Calculated properties

WBaTeO5F2 (No. 14) by DFT-r2SCAN -> principal component of the electric field gradient at the barium site -7.39 ×10²¹ V/m², EFG asymmetry parameter η at the Ba site 0.66, size of the Ba NMR quadrupolar coupling C_Q 42.2 MHz, Ba NQR frequency ν_NQR (highest line) 22.6 MHz, principal component of the electric field gradient at the tungsten site 12.3 ×10²¹ V/m², EFG asymmetry parameter η at the W site 0.51
Pr4N2Se3 (No. 15) by DFT-r2SCAN (remark: 4f levels left out) -> band gap pressure coefficient -18.8 meV/GPa, calculated dE_g/d ln V 1.27 eV, calculated derivative of the smallest direct gap with respect to ln V 1.46 eV, modulus of hydrostatic compression 67.3 GPa
Ag2SrGeSe2S2 (No. 5) by r²SCAN shifted to the HSE06 gap -> calculated E_onset − E_g 1.36 eV, direct absorption onset at α = 10 μm⁻¹ 3.09 eV, absorption coefficient at 589 nm from direct transitions 0.45 per μm, theoretical maximum power conversion efficiency of a 0.5 μm thick solar cell from direct absorption 8.7 %
Ga3Rh4YLa2 (No. 115) by DFT-r2SCAN -> plasma energy 2.98 eV, v_F,rms 3.27 ×10⁵ m/s, ρ·λ 19.5 ×10⁻¹⁶ Ω m², ω_p,min 2.81 eV, largest principal value of ω_p 3.28 eV, product of bulk resistivity and mean free path (ρ_0λ) along the optimal axis 17.7 ×10⁻¹⁶ Ω m²
Au5Cu (No. 65) by DFT-r2SCAN -> average Bader volume of Cu 11.4 Å^3, average Bader volume of Au 17.7 Å^3
Rh2CaO4 (No. 227) by DFT-r2SCAN -> ratio of bulk to shear moduli (K/G) 5.84, longitudinal wave speed c_L 6.03 km s⁻¹, transverse wave speed c_T 2.25 km s⁻¹, Debye-averaged speed of sound 2.56 km s⁻¹, Debye characteristic temperature 328 K, glass limit of κ_lat 1.1 W/(m K)
Co2CsS2 (No. 139) by DFT-r2SCAN -> imaginary dielectric function ε_2 (interband only) at 3 eV 1.9, imaginary dielectric function ε_2 (interband only) at 5 eV 5.6
Pt2Rh7La3 (No. 166) by DFT-r2SCAN -> cell volume per atom 18.3 A^3/atom
Au5Y2Si3 (No. 36) by DFT-r2SCAN -> DOS at the Fermi level (SOC included) 0.24 per eV per atom
PuAgKSe3 (No. 63) by r²SCAN+rVV10 -> c-axis hole mass m_h,c 0.71 m_0, hole effective mass along a 4.0 m_0
Ca3Er2UN6 (C2/m) by DFT-r2SCAN -> effective electron mass along c* 3.3 m_0, electron effective mass along [010] 3.7 m_0, electron effective mass along a 7.4 m_0
C4H4N2 (No. 33) by r²SCAN+rVV10 -> shortest C–H bond length 1.08 Å, shortest C–N bond length 1.33 Å
InLi5Se4 (No. 59) by DFT-r2SCAN -> principal component of the electric field gradient at the indium site -4.26 ×10²¹ V/m², EFG asymmetry parameter η at the In site 0.32, size of the In NMR quadrupolar coupling C_Q 79.6 MHz, In NQR frequency ν_NQR (highest line) 13.2 MHz
MnO2 (No. 166) by r²SCAN+U+rVV10 -> effective density of states for holes at T = 300 K 1.3e+21 cm⁻³, VB1–VB2 splitting in the spin channel of the VBM 0.00 eV, ΔE to VB top of opposite spin 0.17 eV
Pd5CrSe (No. 123) by DFT-r2SCAN -> number of electrons in occupied 3d states per Cr atom 4.8, E_F-referenced center of mass of the occupied Cr 3d partial DOS -1.55 eV, number of electrons in occupied 4d states per Pd atom 9.3, E_F-referenced center of mass of the occupied Pd 4d partial DOS -2.95 eV, number of electrons in occupied 4p states per Se atom 4.2, E_F-referenced center of mass of the occupied Se 4p partial DOS -5.70 eV
Rh7Pt2 (P-31m) by DFT-r2SCAN -> unscreened Drude plasma energy 8.27 eV, smallest principal Drude plasma energy ħω_p 7.92 eV, lowest plasmon energy ħω_pl 8.62 eV, localised surface plasmon Q factor (−ε_1/ε_2) for 633 nm light 1.1, solar absorptance at zero transmittance 16 %, visible light transmittance of a 10 nm film 11 %